At the HSE06 on r2SCAN geometries level, an In atom (neighbours O at 2.06, 2.15, 2.18, 2.20 and 2.28 Å; nearest metal In at 3.32 Å; 4.73 Å from the defect) at an O vacancy (charge +1; the missing O was bonded to 2 In and 2 Zn; nearest metals Zn at 1.8 Å, Zn at 1.9 Å, In at 2.0 Å, In at 2.4 Å and Ga at 3.7 Å) in a-In–Ga–Zn–O with cation ratio In:Ga:Zn = 2:1:1 (remark: not checked against measurements; a learned potential made the glass; it may ionize in a larger cell; this method's Ga and In couplings were 30 to 70% too small in two measured radicals; the isotropic part lacks core polarization; this form is never the stable one in HSE06) shows an isotropic ¹¹⁵In hyperfine coupling of 170 MHz, a principal ¹¹⁵In hyperfine value (smallest in size) of 167 MHz, a principal ¹¹⁵In hyperfine value (middle in size) of 168 MHz and a principal ¹¹⁵In hyperfine value (largest in size) of 175 MHz. According to PBEsol ΔSCF on r2SCAN+rVV10 geometries, an N atom (bonded to C and W) of intact adsorbed W(NtBu)2(NMe2)2 on clean (0001)-oriented α-Al2O3 surface (at a coverage of 0.73/nm²) (remark: not checked against measurements; less sure, as electrons probably drifted into a level that the hole pulls down) has a core-level N 1s binding-energy shift (relative to N bonded to C and W in gaseous W(NtBu)2(NMe2)2) of 1.27 eV. According to HSE06 hybrid DFT, vacant O site near the boundary between non-crystalline HfO2 and non-crystalline InGa3Zn2O8 (at a depth of 1.7 Å in amorphous InGa3Zn2O8 from interface 2, with 2 Ga, 1 In and 1 Zn nearest neighbors, EF = E_VBM of a-InGa3Zn2O8, relative to molecular O2) (remark: one site in one model; a nearby site is lower; a lower state of another sort isn't counted; not converged with the cell's size; a lower structure may be missing; not checked against measurements) has a formation energy (charge +2) of -2.15 eV. According to r2SCAN+rVV10, the reaction N-H* + SiH2(NHtBu)2 → N-SiH(NHtBu)2* + H2 (first ligand exchange) on β-Si3N4(0001) with respective NH2 and NH surface densities of 6.0 and 6.0 nm⁻² (simulation box cross-sectional area: 1.50 nm2) has a H-H distance at the transition state (a bond that the reaction forms) of 1.10 Å, a Si-N distance at the transition state (a bond that the reaction forms) of 1.84 Å, a N-H distance at the transition state (a bond that the reaction breaks) of 1.25 Å, a Si-H distance at the transition state (a bond that the reaction breaks) of 1.91 Å and a lower bound on the transition state's imaginary frequency of 1247 cm-1.